[dielectric-dependent r2SCAN hybrid on r2SCAN geometries] Ge (Fd-3m), Al on Ge's site at the perfect screw dislocation, Burgers vector 1/2⟨110⟩, line along ⟨110⟩, core structure: glide set, reconstructed with a double period, one defect per 16.1 Å of line (remark: the same calculation in r2SCAN missed its lab check in Si; an electronic state is unsure): binding energy to the dislocation in charge state -1 (positive = attractive) = 0.22 eV